Computed values

r²SCAN+rVV10//rev-vdW-DF2 gives O adatoms on the Si-terminated (011) surface of PtSi (axes b < a < c) (1.58 nm² surface supercell) (remark: not checked against measurements; the surface itself rearranges) a mean energy of formation per adsorbate from O2(g) at 5.1 per nm² of -3.16 eV. r²SCAN+rVV10//rev-vdW-DF2 gives CH2CHCH2 on CoSi(100) with mixed Co/Si termination (1.17 nm² surface supercell) (remark: not checked against measurements; the slab's lower magnetic state isn't used) an average formation energy per adsorbed species at 0.9 per square nanometre, relative to CH4 and H2 in the gas phase of 2.02 eV, an average formation energy per adsorbed species at 1.7 per square nanometre, relative to CH4 and H2 in the gas phase of 2.05 eV, an average formation energy per adsorbed species at 2.6 per square nanometre, relative to CH4 and H2 in the gas phase of 2.12 eV, an average formation energy per adsorbed species at 3.4 per square nanometre, relative to CH4 and H2 in the gas phase of 2.17 eV, an average formation energy per adsorbed species at 4.3 per square nanometre, relative to CH4 and H2 in the gas phase of 2.34 eV and an average formation energy per adsorbed species at 5.1 per square nanometre, relative to CH4 and H2 in the gas phase of 2.60 eV. r²SCAN+rVV10//rev-vdW-DF2 gives H adatom layer on the Si-terminated (112) face of tetragonal-phase WSi2 (1.24 nm² surface supercell) (remark: not checked against measurements; the surface itself rearranges) a mean energy of formation per adsorbate from H2(g) at 19.3 per nm² of -0.16 eV. RPBE//rev-vdW-DF2 gives CH3O adlayer on the Al-terminated RuAl (100) facet (1.07 nm² surface supercell) (remark: not checked against measurements) an adlayer energy of formation normalized per adsorbate, 0.9 adsorbates per nm², reference gases CH4, H2O and H2 of 0.24 eV, an adlayer energy of formation normalized per adsorbate, 2.8 adsorbates per nm², reference gases CH4, H2O and H2 of 0.27 eV, an adlayer energy of formation normalized per adsorbate, 5.6 adsorbates per nm², reference gases CH4, H2O and H2 of 0.32 eV, an adlayer energy of formation normalized per adsorbate, 7.4 adsorbates per nm², reference gases CH4, H2O and H2 of 0.45 eV, an adlayer energy of formation normalized per adsorbate, 8.4 adsorbates per nm², reference gases CH4, H2O and H2 of 0.56 eV and an adlayer energy of formation normalized per adsorbate, 11.2 adsorbates per nm², reference gases CH4, H2O and H2 of 1.10 eV. r²SCAN+rVV10//rev-vdW-DF2 predicts that atomic Cl adlayer on Al-terminated Al3Ta(110) (1.4 nm² surface supercell) (remark: not checked against measurements; the surface itself rearranges; may be far too high, as forms that rebuild the surface were set aside) has a mean energy of formation per adsorbate from Cl2(g) at 12.9 per nm² of -1.87 eV. r²SCAN+rVV10//rev-vdW-DF2 gives an adlayer of atomic N on Si-terminated ZrSi2(021) (axes c < a < b) (0.92 nm² cell) (remark: not checked against measurements) a mean energy of formation per adsorbate from N2(g) at 1.1 per nm² of -1.27 eV and a mean energy of formation per adsorbate from N2(g) at 4.4 per nm² of -1.17 eV. RPBE//rev-vdW-DF2 gives N(CH3)2 on Mo(321) (1.11 nm² surface supercell) an adlayer energy of formation normalized per adsorbate, 6.3 adsorbates per nm², reference gases CH4, NH3 and H2 of 2.58 eV. RPBE//rev-vdW-DF2 predicts that HCOO on Ru(10-15) (1.35 nm² surface supercell) has an adlayer energy of formation normalized per adsorbate, 8.9 adsorbates per nm², reference gases H2O, CH4 and H2 of 2.09 eV.